Simulation summary

C10H4I2 (space group P21/c, No. 14) by hybrid DFT (HSE06) => computed band gap 3.4 eV